First-principles data

* MgZnO2 (No. 8): SevenNet-l3i5 (machine-learned potential) ΔE_mix vs. P63mc ZnO and P63mc MgO -7.351 meV/atom